Crystal & System & Theory & Remark & Isotropic ⁴³Ca hyperfine coupling a [MHz] & Axial ⁴³Ca hyperfine coupling b (A∥ = a + 2b) [MHz] \\
\hline
α-alumina & Ca_Al, charge +1, spin 1, about C1 symmetry, nucleus: Ca with 6 O at 2.08 to 2.29 Å, part of the defect, 4.08 Å from the atom with the most spin & PBEsol on HSE06 geometries & the isotropic part lacks core polarization & -5.60 & 1.95 \\